Calculated properties

rev-vdW-DF2 on r2SCAN+rVV10 geometries run on Cr adatom on a free-standing 1T-SnS2 monolayer containing a single top-layer S vacancy (remark: the same calculation in r2SCAN+rVV10 missed its lab check) finished: ETS (through-sheet penetration, free atom = 0) = -2.76 eV, transition-state energy for passing through the sheet, relative to an adatom on the pristine sheet = 0.84 eV
r2SCAN+rVV10 run on individual Ir atom on free-standing graphene with a pore-6 defect (six atoms of one ring removed), its 6 edge atoms each decorated with a single H (remark: this method missed its lab check) finished: ETS (through-sheet penetration, free atom = 0) = -1.63 eV, energy at the through-sheet saddle point with respect to bulk iridium = 5.96 eV, transition-state energy for passing through the sheet, relative to an adatom on the pristine sheet = -0.44 eV
r2SCAN+rVV10 run on one W adatom on free-standing 1L 1H-MoS2 with one substitutional Re (Re_Mo) (remark: this method missed its lab check) finished: ETS (through-sheet penetration, free atom = 0) = -1.95 eV, energy at the through-sheet saddle point with respect to bulk tungsten = 6.41 eV, transition-state energy for passing through the sheet, relative to an adatom on the pristine sheet = -0.02 eV
HSE06-D3(BJ) on r2SCAN+rVV10 geometries run on one C atom on free-standing monolayer h-BN with a divacancy (remark: r2SCAN+rVV10 missed the one such barrier measured; the top is a crossing of two spin states, not a saddle; partly strain, at r2SCAN+rVV10's lattice constant) finished: relative energy ΔE at the permeation TS (vs. free atom) = -8.84 eV
HSE06+rVV10 on r2SCAN+rVV10 geometries run on one Pt atom on free-standing monolayer 1T-PtSe2 with one Pt vacancy (remark: the same calculation in r2SCAN+rVV10 missed its lab check) finished: ETS (through-sheet penetration, free atom = 0) = -3.05 eV, transition-state energy for passing through the sheet, relative to an adatom on the pristine sheet = 0.13 eV
HSE06+rVV10 on r2SCAN+rVV10 geometries run on W adatom on a free-standing 1T-TiS2 monolayer containing a single top-layer S vacancy (remark: the same calculation in r2SCAN+rVV10 missed its lab check; a lower path may be missing; the highest hop lies on one face, not in the crossing) finished: ETS (through-sheet penetration, free atom = 0) = -3.52 eV, transition-state energy for passing through the sheet, relative to an adatom on the pristine sheet = 1.76 eV
HSE06+rVV10 on r2SCAN+rVV10 geometries run on Zr adatom on a free-standing 1T-PtSe2 monolayer containing a single top-layer Se vacancy (remark: the same calculation in r2SCAN+rVV10 missed its lab check; may not be converged) finished: ETS (through-sheet penetration, free atom = 0) = -4.08 eV, transition-state energy for passing through the sheet, relative to an adatom on the pristine sheet = -0.50 eV
rev-vdW-DF2 on r2SCAN+rVV10 geometries run on one V atom on freestanding single-layer h-BN with an isolated N monovacancy (remark: the same calculation in r2SCAN+rVV10 missed its lab check; the top is a crossing of two electronic states) finished: ETS (through-sheet penetration, free atom = 0) = -1.34 eV, transition-state energy for passing through the sheet, relative to an adatom on the pristine sheet = -0.57 eV
rev-vdW-DF2 on r2SCAN+rVV10 geometries run on Ta adatom on a free-standing 1T-ZrS2 monolayer containing a single top-layer S vacancy (remark: the same calculation in r2SCAN+rVV10 missed its lab check; may not be converged) finished: ETS (through-sheet penetration, free atom = 0) = -4.37 eV, transition-state energy for passing through the sheet, relative to an adatom on the pristine sheet = 1.72 eV
r2SCAN+rVV10 run on single O atom on a pristine freestanding h-BN monolayer (remark: r2SCAN+rVV10 missed the one such barrier measured; bonds of the sheet break open) finished: relative energy ΔE at the permeation TS (vs. free atom) = 2.16 eV, energy relative to ½ O2 (at the transition state for passing through) = 4.97 eV
r2SCAN+rVV10 run on one Mg atom on free-standing graphene with a six-atom hole (one ring) whose 6 rim atoms each carry one F (remark: this method missed its lab check) finished: ETS (through-sheet penetration, free atom = 0) = -0.06 eV, energy at the through-sheet saddle point with respect to bulk magnesium = 1.75 eV, transition-state energy for passing through the sheet, relative to an adatom on the pristine sheet = 0.08 eV
HSE06+rVV10 on r2SCAN+rVV10 geometries run on Cu adatom on free-standing single-layer 1T-PtSe2 with a V_Pt monovacancy (remark: the same calculation in r2SCAN+rVV10 missed its lab check; may not be converged) finished: ETS (through-sheet penetration, free atom = 0) = -1.98 eV, transition-state energy for passing through the sheet, relative to an adatom on the pristine sheet = -0.27 eV